DFT results

compound; space group; system; method; remark; result
Bi2Al2Te3S3; Pm; -; r²SCAN+D3(BJ); -; directionally averaged hole effective mass (harmonic mean) 0.474 m₀
Fe4Co3PdB4; #38; [100]–[010] shear strain: +5.4%; PBEsol+DMFT; -; "highest long-lived on-site d-electron moment in the paramagnetic (PM) phase 1.042 μB; largest equal-time local magnetic moment of any d shell 1.999 μB; quasiparticle mass enhancement factor m*/mb 2.068"
Sr4Bi2O; I4mm; -; r²SCAN; -; B0 38 GPa
Rh6ZnPt; #65; -; GGA-PBEsol; -; heat of formation -0.10 eV/atom
Ag2CdSiTe4; #40; -; optPBE-vdW; -; density of states within about 0.4 eV of the Fermi energy 0.376 states/eV per atom
MgHg2Zn2Se5; #20; -; GGA-PBEsol; doubtful: the gap is so narrow that the bands may be inverted; average electron effective mass 0.04 m₀
Ti5Ir; #12; -; GGA-PBEsol; -; "density of states within about 0.2 eV of the Fermi energy 1.429 states/eV per atom; GH 64.61 GPa; aggregate Young's modulus Y (VRH) 168.9 GPa; Poisson's ratio νH in the Hill approximation 0.307; longitudinal sound velocity vl (polycrystalline) 5.523 km s⁻¹; polycrystalline shear wave velocity 2.915 km s⁻¹"
Ta4VC4; I4/m; -; GGA-PBEsol; -; heat of formation -0.66 eV/atom
Ti3IrN; #221; -; vdW-DF-C09; doubtful: it includes the strain energy of another functional's geometry; heat of formation -1.30 eV/atom
NaAg3C4N4S4; #1; -; PET-OMAD-S (machine-learned potential); -; "GH 7.23 GPa; aggregate Young's modulus Y (VRH) 19.50 GPa; Poisson's ratio νH in the Hill approximation 0.348; longitudinal sound velocity vl (polycrystalline) 3.074 km s⁻¹; polycrystalline shear wave velocity 1.484 km s⁻¹; ΘD (elastic) 188.5 K"
Mo3GaC2; #194; at the lattice parameters of Cr3GaC2; r²SCAN; -; "average nearest-neighbor distance 2.134 Å; first-shell ⟨d⟩ at the Mo site 2.073 Å"
LaCu2Ga2; #129; at the lattice parameters of LaIr2Ga2; HSEsol; -; theoretical bandgap energy 0.00 eV
PbSiGe6; #82; biaxial ε∥ = -1.5%, (110) plane; r²SCAN; -; strain along the (110) plane normal 0.739 %
Sc2FeZn4Ge2; #139; collinear AFM, moments changing sign from one (001) plane to the next; r²SCAN; -; "density of states within about 0.4 eV of the Fermi energy 0.342 states/eV per atom; largest single-site spin moment (m_max) 2.556 μB; total energy with respect to the ferromagnetically initialised solution -4.56 meV per Fe atom"
MoPt7; #139; -; MACE-MPA-0 (machine-learned potential); -; heat of formation -0.17 eV/atom
HfZrInAl; #99; -; r²SCAN+SOC; -; "density of states within about 0.2 eV of the Fermi energy 0.670 states/eV per atom; average Fermi velocity 4.154 10⁵ m/s"